DFT results

Si0.5Ge0.5(100)-(2×1), with one H on each dimer atom, then modified (added HCl: 3.3 per nm²), recoil ejection of SiHCl from the surface, kick along the outward normal to the group SiHCl as a whole, which has 2 Si-Ge bonds to the surface and whose Si lies 3.49 Å below the highest atom, 1.22 nm² cell at 0 K, one trajectory after a recoil of 5.953 eV by r2SCAN molecular dynamics => height gain of the SiHCl after 13.74 fs 0.560 Å, height gain of the SiHCl after 26.93 fs 1.02 Å, height gain of the SiHCl after 46.73 fs 1.51 Å, height gain of the SiHCl after 86.33 fs 2.01 Å, height gain of the SiHCl after 144.73 fs 2.52 Å, height gain of the SiHCl after 197.07 fs 3.02 Å